Calculations on orthorhombic Hf₁₀Zn₄AlGa intermetallic [Cmmm] with LDA (remark: doubtful: it includes the strain energy of another functional's geometry) yield a Hf₅Zn₂Al–Hf₅Zn₂Ga mixing energy (I4/mmm endmembers as reference) of 0.495 meV/atom.